First-principles data

Formula  Space group  Case  experiment  Theory  Remark  Result
In₄HgSb₄Se  Cm  -  -  GGA-PBEsol  -  V/N 33.7 Å3/atom
(100) theta-alumina surface  C2/m  22.9 Å film  Al2O3 (phase not stated): mean surface energy = 0.905 J/m² (polycrystal)  MACE-MPA-0 (machine-learned potential)  -  surface energy per unit area 0.63 J/m²
Fe₂CrMn₅Mo₄  C2/m  -  -  GGA-PBEsol  -  Hill shear modulus 137.9 GPa; modulus of elasticity (Hill average) 359.5 GPa; frequency of the highest optical mode at Γ in the computed cell 355.2 cm⁻¹; ν (Hill average) 0.303; polycrystalline longitudinal sound velocity 7.166 km s⁻¹; vt (polycrystal) 3.809 km s⁻¹
GaAl₅In₂Te₃SeS₄  Cm  -  -  LDA  doubtful: it includes the strain energy of another functional's geometry  mixing energy relative to In₂Al₅GaTe₄S₄ and In₂Al₅GaSe₄S₄ in the Cm structure 5.269 meV/atom
(0001) RbFr₂Sb surface  P6₃/mmc  18.0 Å film  -  HSE  -  surface energy per unit area 0.10 J/m²
(010) Bi₂MgO₄ surface  C2/m  5.0 Å film  -  HSEsol  -  theoretical smallest valence-to-conduction band gap at the same k-point 2.729 eV
orthorhombic barium disilicide  -  Tl incorporated on the Si sublattice (TlSi) (site 3 of 3), 1 in 16  -  GGA-PBEsol  doubtful  total spin moment ms of the cell 0.105 μB; largest local magnetic moment (spin contribution) 0.008 μB
Mg₄SeSTe₂  I-4  -  -  SCAN0  -  V/N 28.2 Å3/atom